Crystal	Symmetry	Case	measured	Method	Remark	Result
PdSnSb	F-43m	same cell size and shape as NiSnSb	-	HSE06	-	mean density of states in a window of roughly ±0.2 eV centred on E_F 0.459 states/eV per atom; ⟨v_F⟩ 8.862 10⁵ m/s
ZrGeO4 (zirconium orthogermanate)	Cmmm	-	-	AM05	-	electron effective mass m* 0.38 m_0
Ta5Mo	P4/mmm	-	-	MACE-MPA-0 (machine-learned potential)	without LO-TO splitting	highest Γ-point phonon frequency 192 cm^-1
YTaAs	I4/mmm	(001) biaxial strain, ε_∥ = +2.25%, ε_⊥ = 0	-	HSEsol	-	frequency of the lowest Γ-point optical mode (negative values denote imaginary frequencies) 119.4 cm^-1
Cu4ZnAl	C2/m	(100) biaxial strain, ε = +1.5%	-	HSE06	-	calculated VBM–CBM gap 0.00 eV
Mo2Cr3Fe	R-3m	4 GPa	-	MS-B86bl	-	mean density of states in a window of roughly ±0.2 eV centred on E_F 1.304 states/eV per atom
Ni3Sn4	C2/m	-	-	HSE06	-	frequency of the lowest Γ-point optical mode (negative values denote imaginary frequencies) 98.69 cm^-1
SrBi2O6	P-31m	(10-10) biaxial strain, ε = +1.5%	unstrained SrBi2O6 (P-31m): optical gap 1.93 eV (diffuse reflectance)	r2SCAN+SOC	-	calculated VBM–CBM gap 1.79 eV
CGe8Si3	P3m1	-	-	GFN1-xTB (tight binding)	-	frequency of the lowest Γ-point optical mode (negative values denote imaginary frequencies) -133.3 cm^-1
GaAl2BP4	R3m	-2.4% biaxial strain in the (0001) plane	-	PBEsol	doubtful	relative permittivity ε_r (electronic contribution, averaged over directions) 9.678; polarization-averaged long-wavelength refractive index 3.111
ordered Hf0.5Zr0.5SnO4	Immm	-	-	MACE-MPA-0 (machine-learned potential)	-	bulk modulus K 186 GPa
Sc2Pd2LiAu	Amm2	-	-	PBEsol	without LO-TO splitting	highest Γ-point phonon frequency 420 cm^-1
Cd2MgHg2ZnS6	Cm	-	-	PBEsol	doubtful	ε_s 11.5
Pt3Ni2Cu	P4/mmm	-	-	LDA	-	mean density of states in a window of roughly ±0.2 eV centred on E_F 1.456 states/eV per atom; spin polarization P close to the Fermi level -16.48 %; largest atomic spin magnetic moment 0.474 Bohr magnetons
ZrIBr2	Ama2	-	-	OFR2	doubtful: it includes the strain energy of another functional's geometry	formation energy per atom -1.54 eV atom⁻¹
WPtNi2	I-4m2	-	-	MACE-MPA-0 (machine-learned potential)	-	elastic modulus C44 134.7 GPa; polycrystalline Poisson's ratio ν (Hill average) 0.334; longitudinal sound velocity v_l (polycrystalline) 5.142 km/s; S-wave velocity of the polycrystalline material 2.568 km/s; θ_D^el 362.3 K